Simulation summary

tetragonal Ti2VN3 in I4/mmm, tetragonal, (110) facet, slab thickness = 8.3 Å by DFT-PBEsol => surface energy per unit area 1.39 J m⁻²